shorted capacitor of tetragonal (P42/nmc) HfO2 (100) between RuAl(110) electrodes, 8 cation planes thick, clamped to the polar phase's lattice, pseudocubic indices, fourfold axis in the plane along the polar phase's long axis, CsCl-type RuAl strained to fit the film, abrupt single-domain model
functional: PBEsol on r²SCAN+rVV10 geometries
remark: not checked against measurements; the film's middle turned polar
energy relative to the same capacitor with a polar film: 22 meV per formula unit